1. Hg4MnTe5 (space group I-4): r2SCAN+rVV10 principal EFG component Vzz at the Hg site -1.61 ×10²¹ V/m², mercury electric field gradient (EFG) asymmetry parameter 0.52, magnitude of e²qQ/h at the Hg site 15.1 MHz, max. NQR freq. (Hg) 7.87 MHz
2. Ba4GaSn3 (space group Pmm2): r2SCAN principal EFG component Vzz at the Ga site -2.32 ×10²¹ V/m², gallium electric field gradient (EFG) asymmetry parameter 0.39, magnitude of e²qQ/h at the Ga site 9.60 MHz, max. NQR freq. (Ga) 4.92 MHz
3. Au2GaSn8 (space group C2/m): r2SCAN principal EFG component Vzz at the Au site 6.84 ×10²¹ V/m², gold electric field gradient (EFG) asymmetry parameter 0.98, magnitude of e²qQ/h at the Au site 90.4 MHz, max. NQR freq. (Au) 51.9 MHz
4. Zn₅Au₂Cu₅ (space group C2/m): r2SCAN principal EFG component Vzz at the Au site 9.61 ×10²¹ V/m², gold electric field gradient (EFG) asymmetry parameter 0.45, magnitude of e²qQ/h at the Au site 127 MHz, max. NQR freq. (Au) 65.7 MHz
5. Zn₄AuY (space group P6̄m2): r2SCAN principal EFG component Vzz at the Au site -14.4 ×10²¹ V/m², gold electric field gradient (EFG) asymmetry parameter 0.00, magnitude of e²qQ/h at the Au site 190 MHz, max. NQR freq. (Au) 95.2 MHz
6. Au₃Hf (space group Pmmn): r2SCAN principal EFG component Vzz at the Hf site 0.83 ×10²¹ V/m², hafnium electric field gradient (EFG) asymmetry parameter 0.02, magnitude of e²qQ/h at the Hf site 67.2 MHz, max. NQR freq. (Hf) 14.4 MHz
7. V2Ru3Pt (space group I41/amd): r2SCAN principal EFG component Vzz at the Pt site 3.67 ×10²¹ V/m², platinum electric field gradient (EFG) asymmetry parameter 0.00
8. AuYSrSe₂S (space group Cmcm): r2SCAN principal EFG component Vzz at the Au site 6.11 ×10²¹ V/m², gold electric field gradient (EFG) asymmetry parameter 0.93, magnitude of e²qQ/h at the Au site 80.8 MHz, max. NQR freq. (Au) 45.9 MHz